DFT results

Na₂HfCl₄Br₂ (No. 87)
functional: optB88-vdW
remark: doubtful
hole mass (harmonic mean over directions): 2.083 m_e

PbZn3Te4 (R3m)
functional: r2SCAN+rVV10
hole mass (harmonic mean over directions): 0.419 m_e

Al2CS (P-4m2)
functional: AK13
hole mass (harmonic mean over directions): 0.610 m_e

ScInAlN3 (P3m1)
functional: PBEsol
hole mass (harmonic mean over directions): 0.686 m_e
shear modulus (Hill average): 128.8 GPa
Young's modulus (Hill average): 321.6 GPa
elastic constant C11: 407.6 GPa
elastic constant C12: 132.2 GPa